Simulation summary

formula	method	remark	result
single S atom on free-standing 1L h-BN with a four-atom vacancy of one N plus its three first neighbours	HSE06-D3(BJ) on r²SCAN+rVV10 geometries	r2SCAN+rVV10 missed the one such barrier measured; bonds of the sheet break open; the top is no saddle, but the path's highest minimum; only between two bound sites, not for getting free; leaving the opening costs more; partly strain, at r2SCAN+rVV10's lattice constant; this method shows no barrier at that structure	permeation barrier from the most stable adsorption site -0.06 eV
one W atom on a free-standing trigonal-prismatic (1H) MoS₂ monolayer with two adjacent S top-bottom pairs missing	rev-vdW-DF2 on r²SCAN+rVV10 geometries	not checked against measurements; leaving the opening costs more; at its deepest site the atom has taken the place of one Mo, which it pushed off	energy barrier for passing through the monolayer from its lowest-energy site 1.95 eV
single Pb atom on freestanding 1T-SnS₂ monolayer with two S vacancies at nearest sites on opposite faces	HSE06+rVV10 on r²SCAN+rVV10 geometries	not checked against measurements	energy barrier for passing through the monolayer from its lowest-energy site 2.07 eV
isolated Mn atom on defective free-standing ML 1T-SnS₂ (one V_S, upper S sublayer)	HSE06+rVV10 on r²SCAN+rVV10 geometries	not checked against measurements; may not be converged; assumes that the spin changes freely; a lower state that displaces an atom of the sheet isn't counted	energy barrier for passing through the monolayer from its lowest-energy site 1.84 eV
one Mn atom on free-standing monolayer InSe with one Se vacancy in the upper face	HSE06+rVV10 on r²SCAN+rVV10 geometries	not checked against measurements; assumes that the spin changes freely; leaving the opening costs more	energy barrier for passing through the monolayer from its lowest-energy site 0.94 eV
one Pt atom on free-standing pristine monolayer 1T-HfSe2	rev-vdW-DF2 on r²SCAN+rVV10 geometries	not checked against measurements	energy barrier for passing through the monolayer from its lowest-energy site 1.33 eV
single Br atom on free-standing 1L h-BN with a four-atom vacancy of one N plus its three first neighbours	rev-vdW-DF2 on r²SCAN+rVV10 geometries	r2SCAN+rVV10 missed the one such barrier measured; bonds of the sheet break open; the top is no saddle, but the path's highest minimum; only between two bound sites, not for getting free; leaving the opening costs more; partly strain, at r2SCAN+rVV10's lattice constant	permeation barrier from the most stable adsorption site 1.04 eV